A B-site vacancy paired with a Mg substitutional on B in c-BN (charge -1, spin 1/2, about C1 symmetry, nucleus: B with 4 N at 1.51 to 1.58 Å, 1.51 Å from the atom with the most spin) was studied in DD-PBE0 on HSE06 geometries (remark: the ground state is unsure), where its isotropic ¹¹B hyperfine coupling constant equals -17.7 MHz, its ¹¹B anisotropic hyperfine constant b (A∥ = a + 2b) equals 2.61 MHz, its e²qQ/h for ¹¹B equals -0.50 MHz and its Voronoi spin population of the atom equals -0.006 electrons.